Calculated properties

| compound | case | method | remark | lg(k_des/s⁻¹), molecular desorption, T = 150 °C |
|---|---|---|---|---|
| methylated amorphous SiO2 with 2.8 Si-CH3/nm² and 1.4 OH/nm² (model of SiOCH) | tricarbonyl(trimethylenemethane)ruthenium adsorbed on a full inhibitor layer of HCOOH (bound by HCOOH + OH* → CHO2* + H2O; 1.4 per nm²), 1.45 nm² periodic slab model | transition-state theory on ωB97M-V//r2SCAN+rVV10 | not checked against measurements; one patch of a glass that a learned potential made; the slab may have a lower form; with estimated vibrations | 12.2 |